| Compound | Symmetry | Case | Method | Remark | Result |
|---|---|---|---|---|---|
| Li2NaInCl6 | R3 | - | r2SCAN | without LO-TO splitting | top zone-centre optical mode 285 1/cm |
| kesterite Cu2ZnGeS4 | - | +3% biaxial strain in the (110) plane, other dimensions held | PBEsol | - | energy difference ΔE with respect to the unstrained lattice 19.10 meV/atom; average of the two in-plane principal stresses (tension taken as positive) 5.241 GPa |
| Be3CdS2Se2 | R3m | - | PBEsol | - | volume per atom 18 Å^3/atom |
| Sr4Sb2O | I4mm | - | r2SCAN | doubtful: two programs disagree under PBEsol | ε(0) 23 |
| LaLiO2 | R-3m | - | PBEsol+D3(BJ) | without LO-TO splitting | top zone-centre optical mode 826 1/cm |
| In4P3Bi | Amm2 | - | PBEsol | - | frequency of the lowest Γ-point optical mode (negative values denote imaginary frequencies) 15.33 1/cm |
| Co9Ni2Ir | P-62m | - | HSE06 | - | calculated band-gap energy 0.0 eV |
| LaIr2B2C | I4/mmm | - | r2SCAN | - | frequency of the lowest Γ-point optical mode (negative values denote imaginary frequencies) 100.6 1/cm |
| InAl3Sb4 | P-4m2 | on the lattice of GaAl3Sb4 | LDA | - | average electron effective mass 0.33 m_0 |
| MgZn5Te6 | P3m1 | - | DD-PBE0+SOC | - | calculated band-gap energy 1.9 eV |
| Ti3W3Ge2Si | P-62m | - | HSE06 | without LO-TO splitting | top zone-centre optical mode 478 1/cm |
| Fe5Ga | Cmmm | +1.6% biaxial strain in the (001) plane | LDA | - | magnetization M 1.8 Bohr magnetons per atom |
| Ga3AlBi3N | Pmm2 | - | LDA | - | DOS within ~0.2 eV of EF 0.336 states/eV per atom |
| ZnAl2SeTe3 | P1 | -2.25% uniaxial strain along [001], other dimensions held | r2SCAN | - | frequency of the lowest Γ-point optical mode (negative values denote imaginary frequencies) 65.95 1/cm; ε∞ (isotropic average) 6.988; zero-frequency electronic refractive index (directional average) 2.643 |
| Ti2WNbC4 | P4mm | - | r²SCAN+SOC | - | DOS within ~0.2 eV of EF 0.345 states/eV per atom |
| HfMnPdRh | F-43m | - | LDA | - | DOS within ~0.2 eV of EF 0.780 states/eV per atom; mean Fermi velocity ⟨vF⟩ 3.784 10⁵ m/s; degree of spin polarisation around EF -32.42 %; maximum site-projected spin moment 3.487 μ_B |
| Mg2Zn2STeSe2 | Pmm2 | - | DD-r²SCANH+SOC | - | calculated band-gap energy 2.9 eV |
| BeCdSn2As4 | I-4 | - | r2SCAN | - | formation energy -0.2 eV per atom |
| PbSiGe2 | C2/m | +3% uniaxial strain along [010] | r2SCAN | - | frequency of the lowest Γ-point optical mode (negative values denote imaginary frequencies) 35.12 1/cm |
| LiLuNiSn | F-43m | -1% biaxial strain in the (001) plane | HSE06 | without LO-TO splitting | top zone-centre optical mode 388 1/cm |
| BaCaMg | I4mm | -1% biaxial strain in the (110) plane | r2SCAN | - | volume per atom 42 Å^3/atom |
| SrAg2PbCl6 | R-3 | - | PET-OMat-S (machine-learned potential) | - | formation energy -1.4 eV per atom |
| In2GaAlSb4 | P-4m2 | - | mTASK | - | calculated band-gap energy 0.9 eV |
| AgIn | P2_1/m | - | MS-PBEl | - | calculated band-gap energy 0.0 eV |
| Zn3CdS4 | P-43m | - | r²SCAN+D3(BJ)-ATM | - | frequency of the lowest Γ-point optical mode (negative values denote imaginary frequencies) 70.53 1/cm; ε∞ (isotropic average) 5.469; zero-frequency electronic refractive index (directional average) 2.339; birefringence n∥ − n⊥ relative to the optic axis 0.000 |
| Ca2AgCuS4 | C2/m | - | PET-OMAD-S (machine-learned potential) | - | bulk modulus B 53 GPa |
| ZrNb3C2P2 | P3m1 | - | PET-MAD-S 1.6 (machine-learned potential) | - | G_Hill 121.4 GPa; Hill-averaged Young's modulus 300.7 GPa; elastic constant C11 308.1 GPa; elastic constant C12 111.5 GPa; elastic constant C13 131.8 GPa; elastic constant C33 366.3 GPa |
| LaSc2Br3At6 | Cm | - | LDA | - | calculated band-gap energy 0.8 eV |
| BaYCa2Pt | P4/mmm | - | PET-OMat-S (machine-learned potential) | - | elastic constant C44 14.42 GPa; ν (Hill average) 0.289; polycrystalline longitudinal sound velocity 3.388 km s⁻¹; transverse acoustic velocity vT in polycrystalline form 1.845 km s⁻¹; Debye temperature derived from elastic moduli 183.3 K |
| Na4Be4As3P | I4mm | - | r²SCAN-L | - | average electron effective mass 0.51 m_0 |
| CaTiPt2Sn | I-4m2 | - | HSE06 | - | bulk modulus B 118 GPa |
| CsKAuP | P2_1/m | - | PBEsol+D3(BJ) | doubtful | average electron effective mass 0.24 m_0 |